DFT results

Q: What does r2SCAN+rVV10 give for Si(nPr)Cl3 adsorbed on bare W(110) (coverage 0.88 × 10¹⁴ cm⁻², molecular state) (remark: at best metastable, as a reacted form is lower in r2SCAN+rVV10)?
A: The length of the shortest adsorbate-to-surface Cl-W bond is 2.72 Å and the largest Δr(Si–Cl) upon adsorption is 0.039 Å.